Calculated properties

| compound | symmetry | system | expt. | theory | remark | result |
|---|---|---|---|---|---|---|
| In₄Al₃P₃As₄ | R3m | (0001)-plane biaxial strain: -1% | - | GGA-PBE | doubtful: the gap is so narrow that the bands may be inverted | directionally averaged hole effective mass (harmonic mean) 0.112 m₀ |
| LiAgTaNbO₆ | R3 | - | - | GGA-PBEsol | doubtful | directionally averaged hole effective mass (harmonic mean) 1.946 m₀ |
| SnZnO₂ | P4mm | - | - | SCAN | - | directionally averaged hole effective mass (harmonic mean) 1.019 m₀ |
| SnHfO₃ | R3̄ | -4.5% equibiaxial strain in (0001), other strain components zero | - | optB88-vdW | - | directionally averaged hole effective mass (harmonic mean) 0.512 m₀; E(ε) − E(0) 51.91 meV/atom; average in-plane stress (tensile positive) -11.36 GPa |
| HfZrSn2S8 | C2/m | - | - | GGA-PBE | - | directionally averaged hole effective mass (harmonic mean) 0.744 m₀ |
| Bi₂AlFeO₆ | R3 | - | - | WC | not the ground state; doubtful | directionally averaged hole effective mass (harmonic mean) 4.117 m₀ |
| ordered Mg₀.₄Zn₀.₆O | I4̄m2 | - | - | r²SCAN | - | directionally averaged hole effective mass (harmonic mean) 1.010 m₀ |
| Bi₃SbS₃Te₃ | R3m | uniaxially strained by +2% along [11̄00], zero transverse strain | - | DFT-LDA | doubtful | directionally averaged hole effective mass (harmonic mean) 0.193 m₀ |
| ZrSi₂O₆ | C222 | at a pressure of 12 GPa | - | GGA-PBEsol | - | directionally averaged hole effective mass (harmonic mean) 1.642 m₀ |
| LiBiI₄ | Imma | (001)-plane biaxial strain: +1% | - | PBE+D3(BJ) | - | directionally averaged hole effective mass (harmonic mean) 0.819 m₀ |
| TiO₂ | P3₂21 | uniaxially strained by +1.6% along [11̄00], zero transverse strain | unstrained TiO2 (anatase, I41/amd): hole mass = 0.8 m_e | GFN1-xTB (tight binding) | doubtful | directionally averaged hole effective mass (harmonic mean) 2.669 m₀ |
| ordered Ge₀.₂₅Si₀.₇₅ | P3m1 | (0001)-plane biaxial strain: +1.2% | - | GGA-PBE | doubtful: the gap is so narrow that the bands may be inverted | directionally averaged hole effective mass (harmonic mean) 0.169 m₀ |
| Sr₂ZrPbO₆ | P4mm | - | - | SCAN | doubtful | directionally averaged hole effective mass (harmonic mean) 1.488 m₀ |
| BP | P6̄m2 | +2% equibiaxial strain in (0001), other strain components zero | - | r²SCAN | doubtful | directionally averaged hole effective mass (harmonic mean) 0.372 m₀ |
| La₂YAlO₆ | P4/mmm | - | - | LAK | doubtful | directionally averaged hole effective mass (harmonic mean) 0.691 m₀ |
| ordered GaAs₀.₅P₀.₅ | P3m1 | - | - | GGA-PBEsol | - | directionally averaged hole effective mass (harmonic mean) 0.154 m₀ |
| ZrSiC₂ | P6₃mc | - | - | r²SCAN | - | directionally averaged hole effective mass (harmonic mean) 0.705 m₀ |
| LuScSi₂O₇ | C2 | (010)-plane biaxial strain: +1.6% | - | GGA-PBE | - | directionally averaged hole effective mass (harmonic mean) 2.208 m₀; E(ε) − E(0) 5.025 meV/atom; average in-plane stress (tensile positive) 4.079 GPa |
| Sr₆N₂BiAs | Fm3̄m | - | - | GGA-PBE | - | directionally averaged hole effective mass (harmonic mean) 0.144 m₀; G_VRH 37.92 GPa; E_VRH 88.99 GPa; elastic stiffness constant C11 100.4 GPa; elastic stiffness constant C12 17.93 GPa |
| LaScB₂O₆ | R3̄ | - | - | vdW-DF-C09 | doubtful | directionally averaged hole effective mass (harmonic mean) 1.792 m₀ |
| BiGe₂SbTe₅ | P3m1 | - | - | DFT-LDA | - | directionally averaged hole effective mass (harmonic mean) 0.107 m₀ |
| ordered Zn₀.₅Cd₀.₅WO₄ | P2 | uniaxially strained by +1.6% along [100], zero transverse strain | - | r²SCAN | doubtful | directionally averaged hole effective mass (harmonic mean) 1.718 m₀ |
| LiScF₄ | R3̄m | using the LiGaF₄ cell parameters | - | DFT-LDA | doubtful | directionally averaged hole effective mass (harmonic mean) 2.308 m₀ |
| Mg₂ZnO₃ | P6̄m2 | (0001)-plane biaxial strain: +1% | - | r²SCAN | - | directionally averaged hole effective mass (harmonic mean) 1.895 m₀; E(ε) − E(0) 1.666 meV/atom; average in-plane stress (tensile positive) 2.447 GPa |
| vacancy-ordered double perovskite Cs₂PtCl₆ | Fm3̄m | (001)-plane biaxial strain: -1.5% | - | GGA-PBEsol | - | directionally averaged hole effective mass (harmonic mean) 3.040 m₀; E(ε) − E(0) 1.106 meV/atom; average in-plane stress (tensile positive) -0.336 GPa |
| h-BN | - | (0001)-plane biaxial strain: -4.5% | - | rev-vdW-DF2 | doubtful | directionally averaged hole effective mass (harmonic mean) 0.931 m₀ |
| Sb₂Se₃ | Pnma | +3% axial strain in the [010] direction | - | DFT-LDA | - | directionally averaged hole effective mass (harmonic mean) 0.347 m₀ |
| TiSi2O6 | C222 | - | - | GGA-PBEsol | - | directionally averaged hole effective mass (harmonic mean) 2.113 m₀ |
| ordered ScIn₀.₅Ga₀.₅O₃ | R3 | - | - | GGA-PBEsol | doubtful | directionally averaged hole effective mass (harmonic mean) 2.258 m₀ |
| Na₂Mg₂CS | P4mm | - | - | GGA-PBEsol | - | directionally averaged hole effective mass (harmonic mean) 0.937 m₀; G_VRH 24.04 GPa; E_VRH 61.06 GPa; elastic stiffness constant C11 103.2 GPa; elastic stiffness constant C12 5.75 GPa |
| Ga₂B₃N₃As₂ | Cm | using the Ga₂B₃N₃P₂ cell parameters | - | GGA-PBE | - | directionally averaged hole effective mass (harmonic mean) 0.308 m₀ |
| ordered Sb₂Se₀.₅Te₂.₅ | P1 | - | - | r2SCAN+D3(BJ) | doubtful: the gap is so narrow that the bands may be inverted | directionally averaged hole effective mass (harmonic mean) 0.106 m₀ |